DFT results

Task: estimate the LAK on r2SCAN geometries result for a Zn atom (bonded to 4 O; 2.41 Å from the defect) at interstitial H (charge +1; as a hydroxyl; nearest metals Zn at 2.4 Å, Zn at 2.4 Å, Zn at 2.5 Å, Zn at 2.6 Å and Zn at 2.7 Å) in In-Zn-O in the amorphous phase (In:Zn at. ratio 1:5) (remark: such values missed their lab check; a learned potential made the glass; includes a lasting rearrangement of the glass; the sign means little, as η is near 1).
Answer: QCC C_Q for Zn-67 -25.6 MHz

Q: What does LAK on r2SCAN geometries give for a Zn atom (bonded to 3 O and 1 H; to 4 O without the defect; 1.71 Å from the defect) (the lower in coupling of 2 such) at an O vacancy holding two H (charge 0; as two H on metals; the missing O was bonded to 1 Ga and 3 Zn; nearest metals Ga at 1.8 Å, Zn at 2.0 Å, Zn at 2.7 Å, Zn at 2.8 Å and Zn at 3.1 Å) in amorphous Ga-Zn oxide (Ga:Zn = 1:5) (remark: such values missed their lab check; a learned potential made the glass)?
A: The QCC C_Q for Zn-67 is -13.8 MHz.

Task: estimate the r2SCAN meta-GGA result for a Zn atom (bonded to 5 O; to 4 O without the defect; 3.92 Å from the defect) at interstitial H (charge -1; as H on metal; nearest metals Ga at 1.5 Å, Ga at 2.4 Å, Ga at 2.6 Å, Ga at 3.0 Å and Ga at 3.1 Å) in Ga-Zn-O in the amorphous phase (Ga:Zn at. ratio 5:1) (remark: such values missed their lab check; a learned potential made the glass; usually not the lowest form at this charge; the sign means little, as η is near 1).
Answer: QCC C_Q for Zn-67 -31.5 MHz and quadrupole asymmetry parameter η 0.91

Q: What does LAK on r2SCAN geometries give for a Zn atom (bonded to 4 O at 1.89 to 2.14 Å) in Ga-Zn-O in the amorphous phase (Ga:Zn at. ratio 1:1) (defect-free, quenched sample 3) (remark: such values missed their lab check; a learned potential made the glass)?
A: The QCC C_Q for Zn-67 is 18.3 MHz.

Q: What does r2SCAN with semicore states give for a Zn atom (bonded to 4 O at 1.93 to 2.06 Å) in Ga-Zn-O in the amorphous phase (Ga:Zn at. ratio 1:2) (defect-free, quenched sample 4) (remark: such values missed their lab check; a learned potential made the glass; the sign means little, as η is near 1)?
A: The QCC C_Q for Zn-67 is -18.8 MHz.

Q: What does r2SCAN with semicore states give for a Zn atom (bonded to 4 O at 1.92 to 2.22 Å) in In-Zn-O in the amorphous phase (In:Zn at. ratio 5:1) (defect-free, quenched sample 5) (remark: such values missed their lab check; a learned potential made the glass)?
A: The QCC C_Q for Zn-67 is 28.1 MHz.

Task: estimate the HSE06 on r2SCAN geometries result for a Zn atom (neighbours O at 1.96, 1.98, 2.14 and 2.37 Å; H at 1.61 Å; nearest metal Ga at 2.65 Å; 1.61 Å from the defect) at an O vacancy holding one H (charge -1; as H on metal; the missing O was bonded to 2 In, 1 Ga and 1 Zn; nearest metals In at 1.8 Å, In at 2.2 Å, Ga at 2.4 Å, Zn at 2.8 Å and Zn at 3.4 Å) in a-InGaZnO (In:Ga:Zn = 2:1:3) (remark: such values missed their lab check; a learned potential made the glass; it may ionize in a larger cell; metals trap two of the electrons, and in HSE06 such forms are almost never as stable as charge +1; includes a lasting rearrangement of the glass).
Answer: QCC C_Q for Zn-67 34.8 MHz and quadrupole asymmetry parameter η 0.16

Task: estimate the HSE06 on r2SCAN geometries result for a Zn atom (bonded to 4 O; 3.86 Å from the defect) at an O vacancy (charge 0; the missing O was bonded to 4 In; nearest metals In at 1.4 Å, In at 2.0 Å, In at 2.4 Å, In at 2.8 Å and Zn at 3.7 Å) in amorphous In-Zn oxide (In:Zn = 2:1) (remark: such values missed their lab check; a learned potential made the glass).
Answer: QCC C_Q for Zn-67 18.7 MHz

Task: estimate the LAK on r2SCAN geometries result for a Zn atom (neighbours O at 1.91, 1.98 and 2.06 Å; H at 1.65 Å; nearest metal Zn at 2.69 Å; 1.65 Å from the defect) at an O vacancy holding one H (charge +1; as H on metal; the missing O was bonded to 1 In and 3 Zn; nearest metals Zn at 2.0 Å, Zn at 2.1 Å, In at 2.4 Å, Zn at 2.8 Å and Zn at 3.4 Å) in In-Zn-O in the amorphous phase (In:Zn at. ratio 1:3) (remark: such values missed their lab check; a learned potential made the glass).
Answer: QCC C_Q for Zn-67 14.6 MHz and quadrupole asymmetry parameter η 0.55

Q: What does LAK on r2SCAN geometries give for a Zn atom (bonded to 4 O; to 5 O without the defect; 3.57 Å from the defect) at interstitial H (charge -1; as a hydroxyl; nearest metals Zn at 2.2 Å, Zn at 2.4 Å, Ga at 2.4 Å, Zn at 2.7 Å and Zn at 2.8 Å) in amorphous In-Ga-Zn oxide (In:Ga:Zn = 1:3:6) (remark: such values missed their lab check; a learned potential made the glass; metals trap two of the electrons, and in HSE06 such forms are almost never as stable as charge +1; includes a lasting rearrangement of the glass)?
A: The QCC C_Q for Zn-67 is 38.6 MHz.

Q: What does HSE06 on r2SCAN geometries give for a Zn atom (bonded to 5 O; to 4 O without the defect; 2.36 Å from the defect) at interstitial H (charge +1; as a hydroxyl; nearest metals Zn at 2.4 Å, Ga at 2.4 Å, Ga at 2.5 Å, Zn at 2.6 Å and Ga at 2.7 Å) in Ga-Zn-O in the amorphous phase (Ga:Zn at. ratio 2:1) (remark: such values missed their lab check; a learned potential made the glass)?
A: The QCC C_Q for Zn-67 is -14.9 MHz.

Task: estimate the r2SCAN meta-GGA result for a Zn atom (neighbours O at 1.98, 1.99, 2.01 and 2.01 Å; nearest metal Ga at 3.29 Å; 2.78 Å from the defect) at interstitial H (charge +1; as a hydroxyl; nearest metals Ga at 2.5 Å, In at 2.7 Å, Zn at 2.8 Å, Ga at 3.1 Å and In at 3.1 Å) in a-InGaZnO (In:Ga:Zn = 3:2:1) (remark: such values missed their lab check; a learned potential made the glass; includes a lasting rearrangement of the glass).
Answer: QCC C_Q for Zn-67 -11.5 MHz and quadrupole asymmetry parameter η 0.60